compound & system & theory & remark & result \\
\hline
amorphous oxide of Ga and Zn in the atomic ratio 2:1 & O atom (bonded to 2 Ga and 1 Zn; 3.85 Å from the defect) (the higher in coupling of 2 such) at interstitial H (charge +1; as a hydroxyl; nearest metals Zn at 2.4 Å, Zn at 2.5 Å, Ga at 2.6 Å, Zn at 2.7 Å and Ga at 3.0 Å) & HSE06 on r2SCAN geometries & such values missed their lab check; a learned potential made the glass; includes a lasting rearrangement of the glass & ¹⁷O quadrupole coupling C_Q (eQV_zz/h) 5.64 MHz \\
the aqueous cleavage of the P-O bond of PO(OH)2-OPO(OH)2 (a cluster model of phosphosilicate glass) by H3PO4 & 3 further explicit waters, etchant at 1 mol/L, a second alternative to the lowest path found, dissociative path & r2SCAN-D4/SMD//B3LYP-D4 & this method missed its lab check; rough, as a constrained structure stands in for a saddle & ΔG‡(25 °C, largest rise from reactants or any earlier minimum) 120.4 kJ/mol \\